MnCr2Se4 (space group P-1), -3% biaxial strain parallel to (001) / PET-OMat-S (machine-learned potential) (remark: doubtful) / volume: 19.7 Å³/atom